thermal ALD of Ir on Ir(111) from IrH(PF3)4, then H2 (doses: 10 Pa for 2 s then 100 Pa for 10 s, with 5 s purges) was studied in a mean-field microkinetic model on r2SCAN+rVV10//rev-vdW-DF2 (worse than guessing on published processes) (remark: this model missed its lab check; self-limited growth; the precursor alone deposits more if its residues can form a compound; growth that counts as self-limited may still rise with the dose), where its net Ir deposition per ALD cycle at 400 °C equals 0.48 atoms/nm².

Within a mean-field microkinetic model on rev-vdW-DF2 (worse than guessing on published processes), thermal ALD of IrSi on Si-terminated IrSi(011) (axes b < a < c) from Ir(CH2CHCH2)(CO)3, then SiH4 (doses: 10 Pa for 2 s then 100 Pa for 10 s, with 5 s purges) (remark: this model missed its lab check; growth from the precursor alone may be false; the model has no sink for the precursor's carbon, so any that stays limits growth; no growth of IrSi, with solid SiC favoured; that may be false, as this functional puts deposition too far uphill) is found to have a net Ir deposition per ALD cycle at 100 °C of 0.00 atoms/nm² and a net Si deposition per ALD cycle at 100 °C of 0.00 atoms/nm².